DFT results

| formula | space group | system | functional | remark | result |
|---|---|---|---|---|---|
| fluorinated (001) surface of monoclinic HfO2 with a bridging F coverage of 7.6 nm⁻² | - | O atom (bonded to C) of intact adsorbed CO2, at a coverage of 0.95/nm² | PBEsol ΔSCF on r²SCAN+rVV10 geometries | not checked against measurements; one of several forms of this termination; the surface is metastable, as it has a lower form; less sure, as electrons probably drifted into a level that the hole pulls down | O 1s binding energy minus that of O bonded to C in gaseous CO2 -0.53 eV |
| metal-insulator-metal stack (amorphous HfO2, TaN(001) electrodes, O excess of 4.8 atoms/nm²) | - | O atom (bonded to 1 Hf at 1.98 Å and 3 Ta at 2.06 to 2.49 Å; 1.1 Å from the defect's centre; 1.2 Å outside the electrode's outer plane) at an N vacancy (0.3 Å outside the electrode's outer plane) in a stack | LAK ΔSCF on r²SCAN geometries | atoms' shifts narrowly missed their lab check; one small model of the interface; the stack has a lower, rebuilt form; includes a wider rearrangement of the stack; atoms move off their sites | O 1s binding energy shift with respect to the same atom without the defect 0.84 eV |
| a-ZrO2/a-Al2O3 stack | - | O atom (bonded to 3 Zr at 2.04 to 2.30 Å; 1.7 Å from the defect's centre; 5.6 Å into the amorphous ZrO2 from the interface) at an O vacancy (charge +2; 5.6 Å into the amorphous ZrO2 from the interface) in a stack | HSE06 ΔSCF | atoms' shifts narrowly missed their lab check; one small model of the interface; includes a wider rearrangement of the stack | O 1s binding energy shift relative to the average inside the defect-free amorphous ZrO2 0.26 eV |
| amorphous InGaO_x (In/Ga = 2/1) | - | O atom (neighbours In at 2.04 Å (which has 5 O), In at 2.09 Å (6 O), In at 2.13 Å (5 O); 2.42 Å from the defect) at interstitial H (charge -1; as H on metal; nearest metals In at 1.8 Å, In at 2.0 Å, In at 3.0 Å, In at 3.4 Å and Ga at 3.5 Å) | HSE06 ΔSCF on r²SCAN geometries | not checked against measurements; a learned potential made the glass; usually not the lowest form at this charge; includes a lasting rearrangement of the glass; without the cell's charged background, about 0.2 eV higher per unit of positive charge | core-electron binding energy shift ΔCEBE of O 1s from the O mean in the defect-free film -0.47 eV |
| amorphous In-Zn oxide (In:Zn = 1:2) | - | O atom (neighbours Zn at 1.87 Å (which has 4 O), Zn at 2.05 Å (4 O), In at 2.12 Å (6 O), In at 2.13 Å (6 O); 3.88 Å from the defect) at an O vacancy holding one H (charge +1; as H on metal; the missing O was bonded to 5 Zn; nearest metals Zn at 1.9 Å, Zn at 2.0 Å, Zn at 2.1 Å, Zn at 2.4 Å and Zn at 2.5 Å) | HSE06 ΔSCF on r²SCAN geometries | not checked against measurements; a learned potential made the glass; without the cell's charged background, about 0.2 eV higher per unit of positive charge | core-electron binding energy shift ΔCEBE of O 1s from the O mean in the defect-free film 0.05 eV |
| SiO2/Si(001) interface | - | O atom (bonded to 2 Si at 1.62 to 1.65 Å with an angle of 129°; 1.5 Å from the defect's centre; 1.9 Å into the amorphous SiO2 from the interface) at a regular Si-Si bond with added 2 H (charge 0; 1.2 Å into the amorphous SiO2 from the interface) in a stack | PBEsol ΔSCF on HSE06 geometries | atoms' shifts narrowly missed their lab check; one small model of the interface | O 1s binding energy shift relative to the average inside the defect-free amorphous SiO2 -0.44 eV; oxygen 1s chemical shift excluding final-state screening, referred to the average photoemission line inside the amorphous SiO2 film without the defect 0.07 eV; O 1s binding energy shift arising from final-state effects, relative to the average line inside the amorphous SiO2 in the absence of the defect -0.51 eV |
| monoclinic ZrO2 | - | Cl-on-O substitution (Cl(O)), charge +3, on the O site with 3 Zr at 2.05 to 2.16 Å, atom: O with 1 Cl at 1.80 Å and 3 Zr at 2.21 to 2.39 Å, 1.8 Å from the defect | HSE06 ΔSCF on r²SCAN geometries | such values missed their lab check; metastable, as the same atoms form a lower defect | ΔEB(O 1s) relative to the same site in the perfect lattice 2.18 eV; O 1s core-level shift with respect to the site-averaged pristine bulk value 1.93 eV |
| bixbyite In2O3 | Ia-3 | Al–Mo complex (Al(In)–Mo(In)), charge +3, on the In site with 6 O at 2.18 Å and the In site with 6 O at 2.13 to 2.23 Å, atom: O with 1 Mo at 1.82 Å and 2 In at 2.36 to 2.39 Å, 1.8 Å from the defect | PBEsol ΔSCF on r²SCAN geometries | such values missed their lab check | binding-energy shift of the O 1s photoemission peak from its position in the defect-free material 1.68 eV |